| crystal | symmetry | functional | ΔE vs. C2/m order [meV per atom] |
|---|---|---|---|
| MgZnO2 | R-3m | GGA-PBEsol | 3.926 |